First-principles data

rhombohedral Ca3Ni7B2(01-12) slab in R-3m, top layer half a plane of Ni, then CaNi and, on the other side, top layer half a plane of Ni, then Ca by DFT (r2SCAN) => mean surface energy γ 1.69 J/m2, tensile surface stress averaged over both faces and all in-plane directions 1.4 N/m
orthorhombic HgIn4Te3(001) slab in Pmn2_1, top layer In, then HgTe3 and, on the other side, top layer 3 In, then HgTe3 by r2SCAN+rVV10 => mean surface energy γ 0.31 J/m2, tensile surface stress averaged over both faces and all in-plane directions 0.1 N/m
monoclinic GaAlTe3(110) slab in Cc, top layer Te, then Ga and, on the other side, top layer Te, then Te and Ga by r2SCAN+rVV10 => mean surface energy γ 0.61 J/m2, tensile surface stress averaged over both faces and all in-plane directions 0.2 N/m
Sc4Ir3Zn in R-3m, (01-12) surface, ending in half a plane of IrZn over 2 Sc by DFT (r2SCAN) => mean surface energy γ 1.85 J/m2, tensile surface stress averaged over both faces and all in-plane directions 2.4 N/m
cubic Au4SnSb3(111) slab in Pm-3m, top layer Sb (out of SnSb3), then 3 Au (out of 4 Au) and SnSb3 and, on the other side, top layer Au (out of 4 Au), then SnSb2 (out of SnSb3) and 4 Au by DFT (r2SCAN) => mean surface energy γ 0.75 J/m2, tensile surface stress averaged over both faces and all in-plane directions -0.1 N/m
tetragonal LaRhIrGe2(001) slab in P4/nmm, top layer half a plane of La, then Ge and, on the other side, top layer half a plane of La, then Ir by DFT (r2SCAN) => mean surface energy γ 1.55 J/m2, tensile surface stress averaged over both faces and all in-plane directions 1.3 N/m
CrMnAl in I4mm, (101) surface, ending in Mn over Cr and, on the other side, ending in Al over Cr by DFT (r2SCAN) => mean surface energy γ 1.93 J/m2, tensile surface stress averaged over both faces and all in-plane directions 1.4 N/m
Ti2Ni2Ir2ZnAl in P-4m2, (100) surface, ending in TiNiIrAl over TiNiIrZn and, on the other side, ending in TiNiIrZn over TiNiIrAl by DFT (r2SCAN) => mean surface energy γ 2.37 J/m2, tensile surface stress averaged over both faces and all in-plane directions 4.2 N/m